formula  case  theory  remark  average length of the Sb–F bonds [Å]  shortest intermolecular Sb···F distance [Å]  intermolecular d_min(Sb···Sb) [Å]  intermolecular d_min(F···F) [Å]
solid-phase SbF3  molecular crystal, space group Ama2, 2 formula units per primitive cell  rev-vdW-DF2  the crystal's bond lengths may be wrong, to judge by measurements  2.010  2.47  4.36  2.73